Calculated properties

r2SCAN run on PuCl3 [P63/m], (0001) surface, 4.2 Å film (remark: doubtful) finished: D(E) averaged from about 0.2 eV below to about 0.2 eV above EF = 1.260 states/eV per atom, spin polarization near EF = 100 %
r2SCAN run on BaCuSn [C2/m], (110) surface, 16.6 Å film finished: D(E) averaged from about 0.2 eV below to about 0.2 eV above EF = 0.443 states/eV per atom